According to HSE06, Li on Zn's site next to interstitial F in InGaZnO4 in P2/m (an ordered alloy) (remark: Li_Zn–F_i(+2) can rearrange into a lower defect; Li_Zn–F_i can rearrange into a lower defect) has a total magnetic moment in charge state +2 of 4 μB. At the HSE06 level, the Nb–Mg complex (NbHf–MgHf) in monoclinic HfO2 (remark: the host may rearrange around Mg_Hf–Nb_Hf(+1)) shows a total magnetic moment in charge state +1 of 0 μB. According to HSE06, the H–C complex (H_i–C_Al) in corundum (Al2O3) (remark: C_Al–H_i(-4) can rearrange into a lower defect; some electrons of C_Al–H_i(-4) may be the host's own; C_Al–H_i(-4) may not be converged) has a total magnetic moment in charge state -4 of 0 μB. At the HSE06 level, an O atom occupying a N lattice site (ON) in beta-Si3N4 shows a total magnetic moment in charge state +1 of 0 μB. At the HSE06 level, the vacancy–O complex (VP–OP) in zinc-blende GaP (remark: O_P–v_P(-1) can rearrange into a lower defect; the host may rearrange around O_P–v_P(-1); O_P–v_P can rearrange into a lower defect) shows a total magnetic moment in charge state -1 of 1 μB. At the HSE06 level, Ca on Al's site next to Ga on Al's site in wurtzite AlN in P63mc shows a total magnetic moment in charge state +1 of 2 μB, a total magnetic moment in charge state 0 of 1 μB and a total magnetic moment in charge state -1 of 0 μB. At the HSE06 level, the O–Li complex (O_i–Li_i) in Si-I shows a total magnetic moment in charge state +1 of 0 μB. At the HSE06 level, the Nb–C complex (NbW–CS) in 2H-WS2 shows a total magnetic moment in charge state -1 of 0 μB and a total magnetic moment in charge state -2 of 1 μB.